When Ta self-diffusion along the Σ7 (321)[-111] symmetric tilt grain boundary in bcc Ta is calculated with DFT-PBEsol (remark: the same calculation in r2SCAN missed its lab check), the Ta vacancy migration energy along [-111] is 1.00 eV and the Ta vacancy migration energy along [1-45] is 1.19 eV.